Computed values

compound  case  functional  remark  result
substitutional N at the Si site near the interface between SiO2 and the polar faces of 4H-SiC  C-coordinated site (CN = 4) in 4H-SiC, d = 0.6 Å from interface 2, (000-1) C face in contact with SiO2  HISS  one site in one model; includes a wider rearrangement of the stack; the same calculation in HSE06 missed its lab check  (+1/0) charge transition level above the VBM of 4H-SiC 2.02 eV; (0/-1) charge transition level above the VBM of 4H-SiC 3.08 eV
slab of Si0.5Ge0.5(100) with OH and H bonded to the Si and Ge atoms of each dimer, respectively, on alternating sides of the row  etch step (*GeH)(*Si)2Si(OH) + HF(g) + H2O(g) → (*Si)2SiF(OH) + *GeH2 + H2O(g) (HF breaking the Si-Ge dimer bond, with H2O as the proton's relay), reacting Si initially bonded to O (1.66 Å), Si (2.35 Å), Si (2.36 Å) and Ge (2.47 Å), breaking the 2.47 Å bond, cell area 1.22 nm²  transition-state theory on RPBE//r2SCAN+rVV10  r2SCAN+rVV10 missed its lab check on barriers; one random arrangement of the alloy; this method's largest rise lies between other states  log10 of the elementary-step rate constant in s⁻¹ from the adsorbed state at T = 25 °C -5.8; log10 of the elementary-step rate constant in s⁻¹ from the adsorbed state at T = 250 °C 1.2; log10 of the elementary-step rate constant in s⁻¹ from the adsorbed state at T = 600 °C 4.9
rutile titanium dioxide  Ru_{Ti} defect, charge +2, spin 1, about C2 symmetry, nucleus: O with 1 Ru at 1.84 Å and 2 Ti at 2.12 to 2.13 Å, 1.84 Å from the atom with the most spin, mean of 2 alike  DD-PBE0 on HSE06 geometries  -  Fermi contact hyperfine coupling a_iso of ¹⁷O -0.61 MHz; electron–nuclear dipolar coupling constant T for ¹⁷O (A∥ = A_iso + 2T) -10.0 MHz; ¹⁷O nuclear quadrupole coupling e²Qq/h -2.77 MHz; integrated spin magnetization in the atom's Voronoi volume 0.066 electrons
cluster of 5 In atoms on Ag(111)  adsorbed without reacting with the surface  RPBE  the same calculation in r2SCAN+rVV10 missed its lab check; a larger cell may hold a lower, longer shape  E_upright/heaped − E_flat 0.32 eV